Crystal  Symmetry  System  Method  Remark  Result
2H-silver aluminum oxide  -  aluminum-site cobalt, 1 in 8  HSE  -  unit-cell edge length a 2.885 Å; c lattice constant 12.22 Å; mean distance between the dopant and its 6 nearest neighbours 1.924 Å; volume change per atom -0.222 %
Mg3Hf2TiN6  -  (100) film, about 13 Å thick (on the ordered crystal's own axes)  GGA-PBEsol  -  unit-cell edge length a 3.119 Å; b-axis lattice constant 6.210 Å; average distance from each atom to its closest neighbor 2.115 Å; height difference Δz between the highest and lowest atoms 11.03 Å
CaCu2O3  Pmmn  copper-site scandium, 6.25% Sc  r²SCAN  -  unit-cell edge length a 4.092 Å; b-axis lattice constant 10.17 Å; c lattice constant 3.505 Å; mean distance between the dopant and its 4 nearest neighbours 2.060 Å; volume change per atom -0.059 %
NbRuCu  I4mm  Ti substituting for Nb, 1 in 9  r²SCAN  -  unit-cell edge length a 3.238 Å; c lattice constant 8.269 Å; mean distance between the dopant and its 10 nearest neighbours 2.679 Å; volume change per atom -0.601 %
MgIr4Zn2Ga  P4/mmm  -  r²SCAN  -  unit-cell edge length a 4.273 Å; c lattice constant 6.061 Å
K4AuCuAs2  C2/m  -  r²SCAN  -  unit-cell edge length a 7.638 Å; b-axis lattice constant 9.982 Å; c lattice constant 5.963 Å
TiPt2Se3Te3  P3m1  tellurium-site phosphorus (site 1 of 3), 1 in 12  r2SCAN+D3(BJ)  -  unit-cell edge length a 3.840 Å; c lattice constant 16.43 Å; mean distance between the dopant and its 3 nearest neighbours 2.388 Å; volume change per atom -1.286 %
chalcopyrite CuGaTe2  I-42d  Zn substituting for Cu, 1 in 10  r²SCAN  -  unit-cell edge length a 6.057 Å; c lattice constant 12.11 Å; mean distance between the dopant and its 4 nearest neighbours 2.652 Å; volume change per atom 1.595 %
ordered In0.75Al0.25As  P-4m2  indium-site tin (site 1 of 2), 1 in 12  r²SCAN  -  unit-cell edge length a 4.254 Å; c lattice constant 12.04 Å; mean distance between the dopant and its 4 nearest neighbours 2.679 Å; volume change per atom 1.045 %
tetragonal yttrium disilicide  -  yttrium-site potassium, 25% K  r²SCAN  -  unit-cell edge length a 4.241 Å; c lattice constant 13.40 Å; mean distance between the dopant and its 12 nearest neighbours 3.174 Å; volume change per atom 4.749 %
KInP  C2/m  -  r²SCAN  -  unit-cell edge length a 10.96 Å; b-axis lattice constant 4.229 Å; c lattice constant 7.689 Å
zeta′-Au5Sn  -  gold-site gallium (next to 10 Au and 2 Sn), 2.5% Ga  GGA-PBEsol  -  unit-cell edge length a 5.089 Å; c lattice constant 14.36 Å; mean distance between the dopant and its 12 nearest neighbours 2.925 Å; volume change per atom -0.006 %
rhombohedral β-CuCNS  -  sulfur-site germanium, 1 in 8  r²SCAN  -  unit-cell edge length a 3.788 Å; c lattice constant 16.52 Å; average distance from the impurity site to its closest neighbour 1.937 Å; volume change per atom 0.849 %
K3WO3F3  R3  potassium-site rubidium (site 2 of 3), 1 in 12  r²SCAN  -  unit-cell edge length a 6.263 Å; c lattice constant 15.29 Å; mean distance between the dopant and its 6 nearest neighbours 2.724 Å; volume change per atom 1.311 %
Cu2HgIn2S5  P1  -  r²SCAN  -  unit-cell edge length a 3.965 Å; b-axis lattice constant 5.596 Å; c lattice constant 10.54 Å
Be2SeTe  P-4m2  S substituting for Se, 1 in 16  HSE  -  unit-cell edge length a 3.811 Å; c lattice constant 5.376 Å; mean distance between the dopant and its 4 nearest neighbours 2.175 Å; volume change per atom -0.503 %
Sc4BiSe3  Fmmm  -  GGA-PBEsol  -  unit-cell edge length a 7.859 Å; b-axis lattice constant 7.870 Å; c lattice constant 11.08 Å; crystallographic density D_x 6.066 g/cc; average distance from each atom to its closest neighbor 2.715 Å; mean Bi–neighbor distance (6 nearest neighbors) 2.826 Å
HfFe6Sn6  P6/mmm  -  GGA-PBEsol  not the ground state  unit-cell edge length a 5.279 Å; c lattice constant 8.753 Å; crystallographic density D_x 9.637 g/cc; average distance from each atom to its closest neighbor 2.684 Å; shortest interatomic distance 2.639 Å
In3BN4  P-43m  Ge substituting for B, 1 in 8  r²SCAN  -  unit-cell edge length a 4.671 Å; mean distance between the dopant and its 4 nearest neighbours 1.882 Å; volume change per atom 1.928 %
nickel(II) selenate  Cmcm  selenium-site niobium, 1 in 6  r²SCAN  -  unit-cell edge length a 5.481 Å; b-axis lattice constant 8.171 Å; c lattice constant 6.256 Å; mean distance between the dopant and its 4 nearest neighbours 1.847 Å; volume change per atom 0.762 %
InGa5Te4S2  Cm  -  r2SCAN+D3(BJ)  -  unit-cell edge length a 17.37 Å; b-axis lattice constant 3.973 Å; c lattice constant 10.41 Å; crystallographic density D_x 5.029 g/cc; average distance from each atom to its closest neighbor 2.484 Å; conventional unit-cell parameter β 107.3 °
NiCuZnAl  P4mm  -  r²SCAN  -  unit-cell edge length a 2.894 Å; c lattice constant 5.802 Å
HfMnPd6  P63/mmc  Fe substituting for Mn, 1 in 4  GGA-PBEsol  -  unit-cell edge length a 5.541 Å; c lattice constant 8.984 Å; mean distance between the dopant and its 12 nearest neighbours 2.754 Å; volume change per atom -0.130 %
TaMnRh6  P4/mmm  -  r²SCAN  -  unit-cell edge length a 5.440 Å; c lattice constant 3.837 Å; crystallographic density D_x 12.48 g/cc; average distance from each atom to its closest neighbor 2.713 Å; mean Rh–neighbor distance (12 nearest neighbors) 2.718 Å